compound; space group; case; method; remark; surface energy γ [J/m²]
La2Pt3PdSn2; P3m1; (11-20) surface plane, 11.5 Å thick layer; GGA-PBEsol; -; 1.18
Ru2RhAl3; P4/mmm; (110) surface plane, 8.4 Å thick layer; HISS+SOC; doubtful: it includes the strain energy of another functional's geometry; 2.58
BaFeSi3; I4mm; (100) surface plane, 12.7 Å thick layer; HSE; doubtful: it includes the strain energy of another functional's geometry; -0.51
PdAuBi4; P21/c; (010) surface plane, 10.2 Å thick layer; HSE; doubtful: it includes the strain energy of another functional's geometry; 0.29